Simulation summary

At the r2SCAN level, FeAl2 (Cmcm) shows a mean Fe Bader volume of 20.8 Å³ and a mean Al Bader volume of 9.5 Å³.
According to r2SCAN, Ir4Rh5Cr4 (I4/m) has a mean Cr Bader volume of 9.6 Å³, a mean Rh Bader volume of 14.8 Å³ and a mean Ir Bader volume of 16.3 Å³.
According to r2SCAN+rVV10, Ba2ZrSe2S2 (I4/mmm) has a mean Ba Bader volume of 27.7 Å³, a mean Zr Bader volume of 12.2 Å³, a mean Se Bader volume of 40.8 Å³ and a mean S Bader volume of 26.6 Å³.
At the r2SCAN level, ReLiNa2K2O6 (C2/m) shows a mean K Bader volume of 17.3 Å³, a mean Na Bader volume of 8.2 Å³, a mean Li Bader volume of 4.0 Å³, a mean Re Bader volume of 8.7 Å³ and a mean O Bader volume of 15.9 Å³.
At the r2SCAN level, Ca2Cu9Zn3 (C222) shows a mean Ca Bader volume of 12.3 Å³, a mean Cu Bader volume of 15.0 Å³ and a mean Zn Bader volume of 13.9 Å³.
At the r2SCAN level, VTiMnSe2S2 (Cm) shows a mean Mn Bader volume of 11.5 Å³, a mean Ti Bader volume of 9.5 Å³, a mean V Bader volume of 10.5 Å³, a mean Se Bader volume of 26.6 Å³ and a mean S Bader volume of 24.9 Å³.
At the r2SCAN+rVV10 level, CePb2Rb3S6 (C2/m) shows a mean Rb Bader volume of 27.9 Å³, a mean Pb Bader volume of 23.8 Å³, a mean Ce Bader volume of 18.8 Å³ and a mean S Bader volume of 32.5 Å³.
At the r2SCAN level, SnZn4Au5 (P4/mmm) shows a mean Au Bader volume of 20.5 Å³, a mean Zn Bader volume of 11.4 Å³ and a mean Sn Bader volume of 20.4 Å³.